Computed values

crystal & system & method & remark & segregation energy from its most stable form, off the lattice sites beside an empty Co site, in bulk CoSi2 (negative if bound) (most stable site) [eV] \\
\hline
substitutional Mg on the Co site at the coincidence-site interface of Si-terminated CoSi$_{2}$(111) and elemental Ru(0001) & area per solute 0.86 nm², surface cell ratio 7:13, relative rotation 5.2°, residual Ru strain 2% / 2% & RPBE & not checked against measurements; an idealized interface, with no sites tried inside the Ru & -2.48 \\
Ti substituting for Co at the coincidence interface of Si-terminated CoSi2(111) with Ti(0001) & area per solute 0.86 nm², surface cell ratio 7:12, relative rotation 10.9°, residual Ti strain -2.2% / -2.2% & RPBE & not checked against measurements; an idealized interface, with no sites tried inside the Ti; the partner has distorted; holds only for this coverage, and its sign changes in a wider cell; the interface was relaxed in a higher electronic state; the solute relaxes over 1 Å off that site & -0.02 \\